Calculated properties

the InBNP (11-20) surface [R3m, #160] (5.1 Å thick film) was studied in PET-OMat-S (machine-learned potential), where its surface energy equals 0.93 J/m2.